With r2SCAN ΔSCF on r2SCAN+rVV10 geometries, we obtain for fluorinated bixbyite Y2O3(111), with 3.1 bridging F per nm² (remark: its lab check passed, but had no case like this; its calibration, in a metal, may not carry over) a vacuum-referenced Y 3d5/2 XPS binding energy of the interior component at a depth of roughly 4 Å (calibrated to a single measured peak) of 160.91 eV.